Task: estimate the r²SCAN on HSE06 geometries result for B_Ge in quartz-type GeO2 (charge +1, spin 1, about C1 symmetry, nucleus: Ge with 4 O at 1.72 to 1.83 Å, 4.13 Å from the atom with the most spin) (remark: a lower, rearranged state exists).
Answer: C_Q(⁷³Ge) -35.4 MHz and atomic spin population (Voronoi partitioning) -0.009 electrons